Computed values

compound & space group & functional & result \\
\hline
SrLaRu$_2$O$_6$ & I4/mmm & DFT (r2SCAN) & density 7.04 g/cm³; energy above competing phases 36 meV/atom; cohesive energy 5.74 eV/atom; states at Fermi level 0.41 per eV per atom \\
LaYGeI$_2$ & R3m & BEEF-vdW & density 4.93 g/cm³ \\
HoNiGe$_3$ & Cmmm & DFT (r2SCAN) & density 8.32 g/cm³; energy above competing phases -13 meV/atom; states at Fermi level 0.24 per eV per atom \\
Mn$_3$FeIr$_2$ & I4$_1$md & DFT (r2SCAN) & density 12.49 g/cm³; energy above competing phases 45 meV/atom; cohesive energy 5.08 eV/atom; states at Fermi level 0.42 per eV per atom \\